Computed values

According to rev-vdW-DF2, the band of the bend of OH bonded to Si (the higher in wavenumber of 2 such; one mode per cell) at the reacting site after the step B-O-H* + HfCl4 → B-O-HfCl3* + HCl (earlier: BCl3 binds at O-H and loses Cl as HCl, then H2O replaces the grafted group's Cl with OH, releasing HCl (twice)) on α-cristobalite SiO2(101) with 4.9 single silanols per nm² (1.6 nm² cell) (remark: such values missed their lab check in r2SCAN+rVV10; the product may have lower forms) has a vibrational frequency in the harmonic approximation of 1051 1/cm.